Simulation summary

Calculations on a free-standing (100) film of 8 cation layers cut from tetragonal (P42/nmc) HfO2 (indexed on a 3.6 × 3.6 × 5.2 Å cell, with 1 × (3 O replaced by 2 N) on each face per 37 Å² cell) with HSE06 on r2SCAN+rVV10 geometries (remark: not checked against measurements; it may have no barrier to the lower form; only metastable; the k-mesh can miss a band edge) yield an ionisation energy I (mean of top and bottom faces) of 6.21 eV, a depth of the conduction band minimum below the vacuum level, averaged over both faces of 1.61 eV and a calculated energy gap (counting any surface states) of 4.60 eV.
With one-shot HSE06 on r2SCAN+rVV10 orbitals and geometries, we obtain for a free-standing (001) film of 5 cation layers cut from tetragonal (P42/nmc) ZrO2 (indexed on a 3.6 × 3.6 × 5.2 Å cell, bare) (remark: this method missed its lab check; the k-mesh can miss a band edge) an IP (bulk VBM, average of both sides) of 8.80 eV.
With one-shot HSE06 on r2SCAN+rVV10 orbitals and geometries, we obtain for a free-standing (111) film of 2 cation layers cut from monoclinic (P21/c) Hf0.5Zr0.5O2 (Hf and Zr in alternate planes, with 4 × (O replaced by 2 F) on each face per 49 Å² cell) (remark: not checked against measurements; it may have no barrier to the lower form; only metastable; the k-mesh can miss a band edge) a higher of the two faces' vacuum levels minus the valence band edge energy of 11.08 eV, an ionisation potential referenced to the lower of the two faces' vacuum levels of 11.05 eV, an electron affinity referenced to the higher of the slab's two vacuum levels of 4.67 eV, a lower-vacuum-level-side electron affinity of 4.64 eV and a calculated energy gap (counting any surface states) of 6.41 eV.
With HSE06 on r2SCAN+rVV10 geometries, we obtain for a free-standing (110) film of 4 cation layers cut from anatase (I41/amd) TiO2 (bare) (remark: not checked against measurements; the k-mesh can miss a band edge) an ionisation energy I (mean of top and bottom faces) of 8.23 eV, a depth of the conduction band minimum below the vacuum level, averaged over both faces of 3.76 eV and a calculated energy gap (counting any surface states) of 4.47 eV.
With r2SCAN+rVV10, we obtain for a substrate-free GeO2 film (tetragonal rutile, P42/mnm) with (101) orientation and 6 layers of cations (2×1 slab model with a 46 Å² cross section, 2 H2O added to each of its two faces) (remark: not checked against measurements; sensitive to the arrangement of H; the k-mesh can miss a band edge) an ionisation energy I (mean of top and bottom faces) of 7.29 eV, a depth of the conduction band minimum below the vacuum level, averaged over both faces of 4.87 eV and a calculated energy gap (counting any surface states) of 2.42 eV.
With r2SCAN+rVV10, we obtain for a free-standing (210) film of 9 cation layers cut from rock salt (Fm-3m) MgO (bare) (remark: not checked against measurements; the k-mesh can miss a band edge) an ionisation energy I (mean of top and bottom faces) of 5.57 eV, a depth of the conduction band minimum below the vacuum level, averaged over both faces of 1.83 eV and a calculated energy gap (counting any surface states) of 3.75 eV.
Calculations on a slab model of the monoclinic ZrO2 (-111) surface (P21/c, free-standing, 6 cation layers) (bare, doped with 1 Ge for Zr per 44 Å² cell, dopants in the second cation layer) with r2SCAN+rVV10 (remark: not checked against measurements; the k-mesh can miss a band edge) yield an ionisation energy at the face closer to the dopants of 6.77 eV, a VBM depth below the far-side vacuum level of 6.85 eV, an electron affinity χ on the dopant side of 2.89 eV, an electron affinity χ on the far side of the film of 2.97 eV and a calculated energy gap (counting any surface states) of 3.88 eV.